Calculated properties

When delta-AuSn in P63/mmc (-0.5% uniaxial strain along [0001]) is calculated with rev-vdW-DF2 (remark: without LO-TO splitting), the highest phonon wavenumber at q = 0 (without LO–TO splitting) is 157 cm-1.
When KIrS2 in R3m is calculated with DFT (r2SCAN), the lowest zone-center optical phonon frequency (negative if imaginary) is 106.8 cm-1.
We ran BEEF-vdW on Sr3Ca3Ag4Zn2 in C2/m and found that its calculated band-gap energy is 0.0 eV.
We ran MS2 on MgZr2Al in P4/mmm (remark: doubtful: it includes the strain energy of another functional's geometry) and found that its formation energy per atom is -0.2 eV atom⁻¹.
When K6Hg3O in C2/m is calculated with DFT (LDA), the mean density of states in a window of roughly ±0.2 eV centred on EF is 0.546 states/eV per atom.
We ran TPSS on Al4AsSb3 in P-4m2 and found that its volume per atom is 28 A^3/atom.
We ran GFN1-xTB (tight binding) on WMoS4 in P-6m2 (-2% uniaxial strain along [11-20]) (remark: doubtful: it relaxed to a cell whose proportions differ from the given one's by over 8%) and found that its lowest zone-center optical phonon frequency (negative if imaginary) is 22.11 cm-1.
When Hf3Ga in Pm-3n is calculated with MS-B86bl, the volume per atom is 20 A^3/atom.
We ran DFT (PBEsol) on zinc tantalate (ZnTa2O6) in C2/m and found that its electron effective mass m* is 0.89 m0.
Experimentally, Cu3Al (phase not stated) has a formation enthalpy of -16.8 kcal/mol (298 K). When Cu3Al in I4/mmm is calculated with DFT (LDA), the formation energy per atom is -0.2 eV atom⁻¹.
We ran HISS on PdCo8 in I4/mmm and found that its mean density of states in a window of roughly ±0.2 eV centred on EF is 0.213 states/eV per atom, its DOS spin polarization near EF is -14.33 % and its largest local magnetic moment (spin contribution) is 2.295 Bohr magnetons.
When Ga4P3As in Amm2 is calculated with GFN1-xTB (tight binding), the volume per atom is 23 A^3/atom.
When Zr3S2Se4 in P3m1 (on the lattice of Ti3S2Se4) is calculated with r2SCAN+D3(BJ), the lowest zone-center optical phonon frequency (negative if imaginary) is 33.83 cm-1.
We ran DFT (r2SCAN) on CsAuHgTe2 in Cmme (remark: without LO-TO splitting) and found that its highest phonon wavenumber at q = 0 (without LO–TO splitting) is 193 cm-1.
When YCdNS in R-3m (on the lattice of YZnNS) is calculated with r2SCAN+D3(BJ) (remark: without LO-TO splitting), the highest phonon wavenumber at q = 0 (without LO–TO splitting) is 381 cm-1.
When CdHgZnTe3 in Imm2 is calculated with DFT (r2SCAN) (remark: without LO-TO splitting), the highest phonon wavenumber at q = 0 (without LO–TO splitting) is 171 cm-1.
As measured, unstrained AlN (wurtzite, P63mc) has a band gap of 6.2 eV (298 K). We ran DFT (LDA) on B1 aluminum nitride (-1% biaxial strain in the (111) plane) and found that its calculated band-gap energy is 4.6 eV.
We ran DFT (PBEsol) on EuCuGe3 in I4mm and found that its density is 7.670 g cm⁻³, its average nearest-neighbor distance ⟨dNN⟩ is 2.564 Å, its cell length a is 4.397 Å, its unit-cell parameter c is 9.706 Å and its average Eu-site bond length (18 nearest neighbors) is 3.345 Å.
We ran DFT (PBEsol) on WMo2VC4 in Pmm2 and found that its θD^el is 731.1 K.
We ran MACE-MPA-0 (machine-learned potential) on RbZnP in P63/mmc (remark: without LO-TO splitting) and found that its highest phonon wavenumber at q = 0 (without LO–TO splitting) is 267 cm-1.
When Rb2KTcO4 in I-4 (at 2.5 GPa) is calculated with r2SCAN0, the calculated lowest direct bandgap is 3.643 eV.
We ran DFT (LDA) on HfTaNbAu in I4/mmm (remark: doubtful: it includes the strain energy of another functional's geometry) and found that its energy of mixing ΔE_mix (reference states: Ta2NbAu and Hf2NbAu, both in space group P4/mmm) is -11.23 meV atom⁻¹.
When Nb2VC3 in P-3m1 is calculated with PET-OMAD-S (machine-learned potential), the formation energy per atom is -0.6 eV atom⁻¹.
When chalcopyrite cadmium tin arsenide (-0.5% biaxial strain in the (100) plane) is calculated with r2SCAN+rVV10, the volume per atom is 28 A^3/atom.
When Hf2TiN in Cmmm is calculated with DFT (r2SCAN), the formation energy per atom is -0.9 eV atom⁻¹.
When Mg4IrAuSn2 in P-6m2 is calculated with DFT (PBEsol), the formation energy per atom is -0.4 eV atom⁻¹.
We ran DFT (r2SCAN) on YSc3Pd4 in P4/mmm and found that its formation energy per atom is -0.9 eV atom⁻¹.
When Li2ClI in I-42d (-1.5% biaxial strain in the (001) plane) is calculated with DFT (r2SCAN), the volume per atom is 26 A^3/atom.
When YAg2Al3 in P6/mmm is calculated with DFT (PBEsol), the calculated band-gap energy is 0.0 eV.
When Hf3Sb in Pm-3m is calculated with BEEF-vdW, the formation energy per atom is -0.2 eV atom⁻¹.
We ran DFT (LDA) on CsMgSb in P4/nmm and found that its calculated lowest direct bandgap is 0.786 eV.
We ran PBEsol+SOC on BaCu2As2 in P4/mmm (on the lattice of BaPd2As2) and found that its mean density of states in a window of roughly ±0.2 eV centred on EF is 0.406 states/eV per atom.